With rev-vdW-DF2, we obtain for the AbA CaC AcA CbC stacking polytype of 4-layer WS$_2$ (sites lettered from the bottom, anions in capitals) (remark: not checked against measurements) a lattice constant (fixed at the lone layer's) of 3.170 Å, an interlayer binding energy (per interface) of 22.61 meV/Å², an electrostatic potential step (vacuum above minus below) of 0.0 mV and an out-of-plane 2D polarization (positive upward) of 0.000 pC/m. Calculations on a 5-layer stack of MoS2 in AbA CaC BcB CaC AbA stacking (sites lettered from the bottom, anions in capitals) with rev-vdW-DF2 (remark: not checked against measurements) yield a lattice constant (fixed at the lone layer's) of 3.163 Å, an interlayer binding energy (per interface) of 22.66 meV/Å², an electrostatic potential step (vacuum above minus below) of 0.0 mV and an out-of-plane 2D polarization (positive upward) of 0.000 pC/m. Calculations on a 3-layer stack of BN in Ab Bc Ab stacking (sites lettered from the bottom, anions in capitals) with rev-vdW-DF2 (remark: not checked against measurements) yield a lattice constant (fixed at the lone layer's) of 2.509 Å, an interlayer binding energy (per interface) of 20.81 meV/Å², an electrostatic potential step (vacuum above minus below) of 0.0 mV and an out-of-plane 2D polarization (positive upward) of 0.000 pC/m.